r²SCAN run on Cd2Y (space group P6/mmm) finished: density of electronic states g(E) within roughly 0.2 eV on either side of the Fermi level = 0.660 states/eV per atom, avg. Fermi velocity vF = 5.602 10⁵ m/s
LAK run on Al6CuLa (space group P4/mmm) finished: density of electronic states g(E) within roughly 0.2 eV on either side of the Fermi level = 0.225 states/eV per atom
r²SCAN run on SnRh2Y (space group I4/mmm), strained +1.5% in shear between [110] and [001] finished: density of electronic states g(E) within roughly 0.2 eV on either side of the Fermi level = 0.371 states/eV per atom, avg. Fermi velocity vF = 5.740 10⁵ m/s, energy relative to the unstrained structure = 0.843 meV atom⁻¹, shearing stress = 0.997 GPa
PBEsol+SOC run on Dy2CuAu (space group Fm-3m) finished: density of electronic states g(E) within roughly 0.2 eV on either side of the Fermi level = 3.948 states/eV per atom, maximum site-projected spin moment = 4.502 μ_B, largest orbital moment magnitude on any atom = 2.893 μ_B
r²SCAN run on MnIn (space group P6/mmm), +2% uniaxial strain along [11-20] finished: density of electronic states g(E) within roughly 0.2 eV on either side of the Fermi level = 0.482 states/eV per atom, DOS spin polarization near EF = -39.65 %, maximum site-projected spin moment = 3.936 μ_B, energy relative to the unstrained structure = 2.990 meV atom⁻¹, axial stress under uniaxial loading (tensile positive) = 2.191 GPa
BEEF-vdW run on SnZrTiC (space group P-6m2) finished: density of electronic states g(E) within roughly 0.2 eV on either side of the Fermi level = 0.465 states/eV per atom
PBEsol run on SnAuCu (space group I4/mmm), [110] axis strained by +4.5%, remaining dimensions unchanged finished: density of electronic states g(E) within roughly 0.2 eV on either side of the Fermi level = 0.315 states/eV per atom, energy relative to the unstrained structure = 13.18 meV atom⁻¹, axial stress under uniaxial loading (tensile positive) = 4.830 GPa
rSCAN run on PtZnSb (space group F-43m) finished: density of electronic states g(E) within roughly 0.2 eV on either side of the Fermi level = 0.327 states/eV per atom, avg. Fermi velocity vF = 9.748 10⁵ m/s
HSE06 run on RhRu (space group P4/nmm) finished: density of electronic states g(E) within roughly 0.2 eV on either side of the Fermi level = 0.818 states/eV per atom, avg. Fermi velocity vF = 7.043 10⁵ m/s
HSE06 run on Ga2LaMg (space group P4/mmm) finished: density of electronic states g(E) within roughly 0.2 eV on either side of the Fermi level = 0.310 states/eV per atom, G_VRH = 41.29 GPa, VRH-averaged elastic modulus E = 99.21 GPa, elastic stiffness c11 = 100.7 GPa, elastic stiffness c12 = 17.38 GPa, elastic stiffness c13 = 39.23 GPa
TM run on D1a Cu4Ti finished: density of electronic states g(E) within roughly 0.2 eV on either side of the Fermi level = 0.509 states/eV per atom
LDA run on MnKSe2 (space group I-4m2) finished: density of electronic states g(E) within roughly 0.2 eV on either side of the Fermi level = 0.396 states/eV per atom, avg. Fermi velocity vF = 3.472 10⁵ m/s, DOS spin polarization near EF = 94.68 %, maximum site-projected spin moment = 3.649 μ_B
vdW-DF-cx run on Ga2ZnMgSr (space group I-4m2) finished: density of electronic states g(E) within roughly 0.2 eV on either side of the Fermi level = 0.425 states/eV per atom
PBEsol run on Nb2WSi6 (space group C222), on the lattice of V2WSi6 finished: density of electronic states g(E) within roughly 0.2 eV on either side of the Fermi level = 0.314 states/eV per atom
HSEsol run on GaV2 (space group I4/mmm), at the lattice parameters of V2Al finished: density of electronic states g(E) within roughly 0.2 eV on either side of the Fermi level = 0.446 states/eV per atom, avg. Fermi velocity vF = 5.014 10⁵ m/s
MS2 run on CuLaO3 (space group R-3c), +1.2% uniaxial strain parallel to [11-20] finished: density of electronic states g(E) within roughly 0.2 eV on either side of the Fermi level = 0.255 states/eV per atom
r²SCAN run on InIr2Ge (space group P4/mmm) finished: density of electronic states g(E) within roughly 0.2 eV on either side of the Fermi level = 0.248 states/eV per atom, avg. Fermi velocity vF = 7.941 10⁵ m/s
PBEsol+SOC run on RhRuTiGe (space group F-43m) finished: density of electronic states g(E) within roughly 0.2 eV on either side of the Fermi level = 1.235 states/eV per atom
r²SCAN run on SiPb (space group Iba2) finished: density of electronic states g(E) within roughly 0.2 eV on either side of the Fermi level = 0.258 states/eV per atom
HSE06 run on Al2CuNiIr2Ti2 (space group P-4m2) finished: density of electronic states g(E) within roughly 0.2 eV on either side of the Fermi level = 0.537 states/eV per atom
r2SCAN+SOC run on PtV7 (space group Im-3m) finished: density of electronic states g(E) within roughly 0.2 eV on either side of the Fermi level = 0.931 states/eV per atom
LDA run on BiGaCdTe (space group R3m) finished: density of electronic states g(E) within roughly 0.2 eV on either side of the Fermi level = 0.035 states/eV per atom
vdW-DF-cx run on WPd3S3Se2 (space group Cm) (remark: doubtful: the average over energy may be far from the value at the Fermi level itself, and can even change the other way) finished: density of electronic states g(E) within roughly 0.2 eV on either side of the Fermi level = 0.459 states/eV per atom
WC run on V4C3 (space group R-3m) finished: density of electronic states g(E) within roughly 0.2 eV on either side of the Fermi level = 0.486 states/eV per atom
WC run on Zr4N3 (space group I4/mmm) finished: density of electronic states g(E) within roughly 0.2 eV on either side of the Fermi level = 0.502 states/eV per atom
HSE06 run on Rh3PtCa2 (space group R-3m) finished: density of electronic states g(E) within roughly 0.2 eV on either side of the Fermi level = 0.472 states/eV per atom
WC run on PbCu2BeSe4 (space group I-42m) finished: density of electronic states g(E) within roughly 0.2 eV on either side of the Fermi level = 0.387 states/eV per atom
HSE06+D3(BJ) run on AsP (space group P-3m1), P = 4 GPa (remark: doubtful: the k-mesh, or the interpolation on it, may be too coarse) finished: density of electronic states g(E) within roughly 0.2 eV on either side of the Fermi level = 0.129 states/eV per atom
OFR2 run on Sn2V2Y (space group I4/mmm), at the lattice parameters of YV2Ge2 finished: density of electronic states g(E) within roughly 0.2 eV on either side of the Fermi level = 0.429 states/eV per atom
WC run on CrTa5 (space group P4/mmm) finished: density of electronic states g(E) within roughly 0.2 eV on either side of the Fermi level = 1.246 states/eV per atom
r²SCAN run on Au2Ta (space group P6/mmm) finished: density of electronic states g(E) within roughly 0.2 eV on either side of the Fermi level = 0.291 states/eV per atom, avg. Fermi velocity vF = 6.807 10⁵ m/s
PBEsol run on CuAg2Pd5 (space group I4/mmm) (remark: doubtful) finished: density of electronic states g(E) within roughly 0.2 eV on either side of the Fermi level = 0.716 states/eV per atom